Calculated properties

* the gas-phase addition MoO2Br2 + SiH3N(CH3)2 → MoO(N(CH3)2)(SiH3O)Br2: ωB97X-D3(BJ) Hirshfeld (stockholder) charge of molybdenum in the product 0.83 e, Hirshfeld (stockholder) charge of silicon in the product 0.35 e